Calculations on trigonal Pd<sub>2</sub>RhSb<sub>6</sub> (P-31m) with r2SCAN meta-GGA yield a ρλ along the worst axis of 22.5 ×10⁻¹⁶ Ω m².

With r2SCAN meta-GGA, we obtain for tetragonal Ir<sub>3</sub>ZrLa<sub>2</sub>Ge<sub>4</sub> (P-4m2) a ρλ along the worst axis of 25.8 ×10⁻¹⁶ Ω m².

Calculations on orthorhombic Sn<sub>3</sub>Ag<sub>5</sub> (Cmcm) with r2SCAN meta-GGA yield a ρλ along the worst axis of 16.0 ×10⁻¹⁶ Ω m².

Calculations on tetragonal PdYCa (I4mm) with r2SCAN meta-GGA yield a ρλ along the worst axis of 15.6 ×10⁻¹⁶ Ω m².

Calculations on trigonal Fe<sub>5</sub>Si (P-3m1) with r2SCAN meta-GGA yield a ρλ along the worst axis of 14.5 ×10⁻¹⁶ Ω m² and a spin polarization P of the electric current of 71 %.

With r2SCAN meta-GGA, we obtain for monoclinic Sn<sub>2</sub>NiCa<sub>2</sub> (C2/m) a ρλ along the worst axis of 43.0 ×10⁻¹⁶ Ω m².

With r2SCAN meta-GGA, we obtain for tetragonal IrVTi<sub>2</sub> (P4/mmm) a ρλ along the worst axis of 16.8 ×10⁻¹⁶ Ω m².

Calculations on tetragonal Cu<sub>2</sub>RhSc (I4/mmm) with r2SCAN meta-GGA yield a ρλ along the worst axis of 21.6 ×10⁻¹⁶ Ω m².

With r2SCAN meta-GGA, we obtain for hexagonal AlNbNi<sub>2</sub> (P6<sub>3</sub>/mmc) a ρλ along the worst axis of 30.8 ×10⁻¹⁶ Ω m² and a spin polarization P of the electric current of 20 %.

With r2SCAN meta-GGA, we obtain for monoclinic ordered ScHf<sub>2.5</sub>Zr<sub>2.5</sub> (C2/m) a ρλ along the worst axis of 13.8 ×10⁻¹⁶ Ω m².

Calculations on orthorhombic CoZrMg (Cmcm) with r2SCAN meta-GGA yield a ρλ along the worst axis of 42.8 ×10⁻¹⁶ Ω m².

With r2SCAN meta-GGA, we obtain for CrAs (P63/mmc) a ρλ along the worst axis of 38.5 ×10⁻¹⁶ Ω m².

With r2SCAN meta-GGA, we obtain for orthorhombic Ga<sub>2</sub>IrSc (Cmcm) a ρλ along the worst axis of 13.4 ×10⁻¹⁶ Ω m².

Calculations on trigonal AgPd<sub>3</sub>Mg<sub>2</sub> (P-3m1) with r2SCAN meta-GGA yield a ρλ along the worst axis of 16.1 ×10⁻¹⁶ Ω m².

With r2SCAN meta-GGA, we obtain for monoclinic Sn<sub>3</sub>Ir<sub>2</sub>La<sub>4</sub>Ge<sub>2</sub> (C2/m) a ρλ along the worst axis of 69.7 ×10⁻¹⁶ Ω m².

Calculations on trigonal VTiGeN (P-3m1) with r2SCAN meta-GGA yield a ρλ along the worst axis of 22.7 ×10⁻¹⁶ Ω m².

With r2SCAN+U, we obtain for tetragonal Nb<sub>2</sub>Ti<sub>2</sub>BaO<sub>6</sub> (P4/mmm) a ρλ along the worst axis of 180 ×10⁻¹⁶ Ω m².

With r2SCAN meta-GGA, we obtain for hexagonal RuCoNb (P6<sub>3</sub>/mmc) a ρλ along the worst axis of 13.0 ×10⁻¹⁶ Ω m².

With r2SCAN meta-GGA, we obtain for tetragonal Rh<sub>2</sub>NiCr (P4/mmm) a ρλ along the worst axis of 7.05 ×10⁻¹⁶ Ω m² and a spin polarization P of the electric current of 46 %.

With r2SCAN meta-GGA, we obtain for monoclinic Al<sub>3</sub>Cr<sub>4</sub>Ta<sub>2</sub>C<sub>3</sub> (C2/c) a ρλ along the worst axis of 90.1 ×10⁻¹⁶ Ω m².

With r2SCAN+rVV10, we obtain for rhombohedral HfRaAs<sub>2</sub> (R-3m) a ρλ along the worst axis of 84.8 ×10⁻¹⁶ Ω m².

Calculations on NiCuIn3 (Imma) with r2SCAN meta-GGA yield a ρλ along the worst axis of 25.9 ×10⁻¹⁶ Ω m².

Calculations on tetragonal Ag<sub>4</sub>Y<sub>3</sub> (I4/mmm) with r2SCAN meta-GGA yield a ρλ along the worst axis of 51.1 ×10⁻¹⁶ Ω m².

With r2SCAN meta-GGA, we obtain for rhombohedral InCu<sub>2</sub>RuSc<sub>4</sub> (R-3m) a ρλ along the worst axis of 20.0 ×10⁻¹⁶ Ω m².